Simulation summary

r2SCAN+rVV10 run on α-cristobalite SiO2(101) with 4.9 Si-H per nm², reaction Si-H* + MoOCl4 → Si-(MoOCl4·H)*, 1.63 nm² cell finished: d_TS(H–Mo) of the bond formed in the reaction = 1.86 angstrom, d_TS(O–Si) of the bond formed in the reaction = 2.03 angstrom, d_TS(Si–H) of the bond cleaved in the reaction = 1.64 angstrom, lower bound on the imaginary frequency of the transition state = 179 cm^-1